Computed values

## C28H22Ag2Cl2O8 (P-1)
r2SCAN+rVV10 results
45 component of the elastic stiffness tensor in Voigt notation: 0.9 GPa
46 component of the elastic stiffness tensor in Voigt notation: -2.3 GPa
56 component of the elastic stiffness tensor in Voigt notation: 3.3 GPa

## Y3Pt7Ag2 (R-3m)
r²SCAN results
11 component of the elastic stiffness tensor in Voigt notation: 256 GPa
12 component of the elastic stiffness tensor in Voigt notation: 135 GPa
13 component of the elastic stiffness tensor in Voigt notation: 108 GPa
33 component of the elastic stiffness tensor in Voigt notation: 272 GPa
44 component of the elastic stiffness tensor in Voigt notation: 33.5 GPa
14 component of the elastic stiffness tensor in Voigt notation: 12.7 GPa

## Sr4MgSi2N6 (Fddd)
r²SCAN results
44 component of the elastic stiffness tensor in Voigt notation: 39.3 GPa
55 component of the elastic stiffness tensor in Voigt notation: 31.8 GPa
66 component of the elastic stiffness tensor in Voigt notation: 31.5 GPa

## alpha-SnSe (Pnma)
r2SCAN+rVV10 results
44 component of the elastic stiffness tensor in Voigt notation: 35.8 GPa
55 component of the elastic stiffness tensor in Voigt notation: 21.3 GPa
66 component of the elastic stiffness tensor in Voigt notation: 18.7 GPa

## CrPS3 (Pnma)
r2SCAN+rVV10 results
11 component of the elastic stiffness tensor in Voigt notation: 33.2 GPa
12 component of the elastic stiffness tensor in Voigt notation: 26.0 GPa
13 component of the elastic stiffness tensor in Voigt notation: 14.7 GPa
22 component of the elastic stiffness tensor in Voigt notation: 133 GPa
23 component of the elastic stiffness tensor in Voigt notation: 19.7 GPa
33 component of the elastic stiffness tensor in Voigt notation: 28.7 GPa

## HfFeB4 (Cmmm)
r²SCAN results
44 component of the elastic stiffness tensor in Voigt notation: 200 GPa
55 component of the elastic stiffness tensor in Voigt notation: 165 GPa
66 component of the elastic stiffness tensor in Voigt notation: 226 GPa

## LaMg3Ge2 (C2/m)
r²SCAN results
44 component of the elastic stiffness tensor in Voigt notation: 31.4 GPa
55 component of the elastic stiffness tensor in Voigt notation: 29.2 GPa
66 component of the elastic stiffness tensor in Voigt notation: 38.8 GPa
15 component of the elastic stiffness tensor in Voigt notation: -2.8 GPa
25 component of the elastic stiffness tensor in Voigt notation: 10.3 GPa
35 component of the elastic stiffness tensor in Voigt notation: 3.1 GPa

## CsMgCl3·6H2O (C2/c)
r²SCAN results
11 component of the elastic stiffness tensor in Voigt notation: 26.4 GPa
12 component of the elastic stiffness tensor in Voigt notation: 14.2 GPa
13 component of the elastic stiffness tensor in Voigt notation: 10.2 GPa
22 component of the elastic stiffness tensor in Voigt notation: 32.7 GPa
23 component of the elastic stiffness tensor in Voigt notation: 12.2 GPa
33 component of the elastic stiffness tensor in Voigt notation: 33.1 GPa

## Sc4PdCu3 (P4/mmm)
r²SCAN results
11 component of the elastic stiffness tensor in Voigt notation: 148 GPa
12 component of the elastic stiffness tensor in Voigt notation: 77.1 GPa
13 component of the elastic stiffness tensor in Voigt notation: 79.0 GPa
33 component of the elastic stiffness tensor in Voigt notation: 146 GPa
44 component of the elastic stiffness tensor in Voigt notation: 47.7 GPa
66 component of the elastic stiffness tensor in Voigt notation: 51.3 GPa

## Ca3Au5 (P-62m)
r²SCAN results
11 component of the elastic stiffness tensor in Voigt notation: 112 GPa
12 component of the elastic stiffness tensor in Voigt notation: 60.7 GPa
13 component of the elastic stiffness tensor in Voigt notation: 50.7 GPa
33 component of the elastic stiffness tensor in Voigt notation: 78.8 GPa
44 component of the elastic stiffness tensor in Voigt notation: 31.1 GPa

## CsCd(SCN)3 (P21/c)
r²SCAN results
11 component of the elastic stiffness tensor in Voigt notation: 36.3 GPa
12 component of the elastic stiffness tensor in Voigt notation: 10.8 GPa
13 component of the elastic stiffness tensor in Voigt notation: 4.1 GPa
22 component of the elastic stiffness tensor in Voigt notation: 19.0 GPa
23 component of the elastic stiffness tensor in Voigt notation: 6.9 GPa
33 component of the elastic stiffness tensor in Voigt notation: 15.8 GPa

## CaGe2F6 (C2/c)
r²SCAN results
44 component of the elastic stiffness tensor in Voigt notation: 2.4 GPa
55 component of the elastic stiffness tensor in Voigt notation: 4.8 GPa
66 component of the elastic stiffness tensor in Voigt notation: 7.9 GPa
15 component of the elastic stiffness tensor in Voigt notation: 1.2 GPa
25 component of the elastic stiffness tensor in Voigt notation: -1.4 GPa
35 component of the elastic stiffness tensor in Voigt notation: 4.7 GPa

## La2S3 (Pnma)
r2SCAN+rVV10 results
11 component of the elastic stiffness tensor in Voigt notation: 107 GPa
12 component of the elastic stiffness tensor in Voigt notation: 57.8 GPa
13 component of the elastic stiffness tensor in Voigt notation: 54.3 GPa
22 component of the elastic stiffness tensor in Voigt notation: 143 GPa
23 component of the elastic stiffness tensor in Voigt notation: 52.5 GPa
33 component of the elastic stiffness tensor in Voigt notation: 118 GPa

## C6H10CuN8O6 (P-1)
r2SCAN+rVV10 results
45 component of the elastic stiffness tensor in Voigt notation: 5.8 GPa
46 component of the elastic stiffness tensor in Voigt notation: -5.2 GPa
56 component of the elastic stiffness tensor in Voigt notation: 2.0 GPa

## La2ZnSi3 (Fmmm)
r²SCAN results
44 component of the elastic stiffness tensor in Voigt notation: 71.1 GPa
55 component of the elastic stiffness tensor in Voigt notation: 69.8 GPa
66 component of the elastic stiffness tensor in Voigt notation: 70.4 GPa

## Ti7Br16 (P21/c)
r2SCAN+U+rVV10 results
11 component of the elastic stiffness tensor in Voigt notation: 39.6 GPa
12 component of the elastic stiffness tensor in Voigt notation: 14.1 GPa
13 component of the elastic stiffness tensor in Voigt notation: 9.0 GPa
22 component of the elastic stiffness tensor in Voigt notation: 33.7 GPa
23 component of the elastic stiffness tensor in Voigt notation: 14.3 GPa
33 component of the elastic stiffness tensor in Voigt notation: 34.7 GPa